Calculated properties

Formula, System, Theory, Remark, Thermochemical threshold at 0 K [eV]
"dissociative electron ionisation of an isolated SrCl molecule (products: Sr, Cl⁺, 2 e⁻)", -, CCSD(T)//ωB97X-D3(BJ), not checked against measurements, 17.06
gas-phase dissociative ionization e⁻ + Ru(C6H6)(chd) → Ru(chd) + C6H6⁺ + 2 e⁻, "chd: 1,3-cyclohexadiene", ωB97M-V//ωB97X-D3(BJ), not checked against measurements, 12.11
gas-phase dissociative ionization e⁻ + In(CH2SiMe3)Cl2 → In(CH2SiMe3)Cl + Cl⁺ + 2 e⁻, -, r2SCAN-D4//ωB97X-D3(BJ), not checked against measurements, 16.88
gas-phase dissociative attachment (e + BF(NH2)2 → NH2⁻ + BF(NH2)), -, PBE0-D3(BJ)//ωB97X-D3(BJ), not checked against measurements, 4.88
appearance of Cl⁺ from gaseous WCl5(OH) under electron impact (co-products: WCl4(OH) + 2 e⁻), -, PBE0-D3(BJ)//ωB97X-D3(BJ), not checked against measurements, 15.13
gas-phase dissociative ionization e⁻ + GaMe(OAc) → GaMe + OAc⁺ (rearranged) + 2 e⁻, -, PBE0-D3(BJ)//ωB97X-D3(BJ), not checked against measurements, 10.88
Cl-loss channel forming Ni(OH)⁻ in DEA to gaseous NiCl(OH), -, B2GP-PLYP-D3(BJ)//ωB97X-D3(BJ), not checked against measurements; a ground state's spin is unsure, 3.34
the gas-phase dissociative ionization e⁻ + MoO2F → MoOF⁺ + O + 2 e⁻, -, B2GP-PLYP-D3(BJ)//ωB97X-D3(BJ), not checked against measurements, 14.89
"dissociative electron ionisation of an isolated NbS molecule (products: Nb, S⁺, 2 e⁻)", -, CCSD(T)//ωB97X-D3(BJ), not checked against measurements; some of this molecule's thresholds have a large triples correction, 15.73
gas-phase dissociative ionization e⁻ + NbMe → Nb⁺ + CH3 + 2 e⁻, -, B2GP-PLYP-D3(BJ)//ωB97X-D3(BJ), not checked against measurements; an atom's spin-orbit lowering may be too small, 9.22
gas-phase dissociative ionization e⁻ + Ni(CO)2(py) → Ni(CO)(py)⁺ + CO + 2 e⁻, py: pyridine, B2GP-PLYP-D3(BJ)//ωB97X-D3(BJ), not checked against measurements; the double hybrid and the other functionals disagree, 9.01
gas-phase dissociative ionization e⁻ + n-C3F7I → CF2ICF2 + CF3⁺ + 2 e⁻, parent molecule: heptafluoro-1-iodopropane, ωB97M-V//ωB97X-D3(BJ), -, 12.83